When CoPt₂Cu in R-3m is calculated with r2SCAN, the lattice parameter a is 2.709 Å, the lattice constant c is 25.58 Å, the mass per unit volume is 15.70 g cm⁻³, the mean distance to the closest neighbouring atom is 2.635 Å and the min. internuclear distance is 2.626 Å.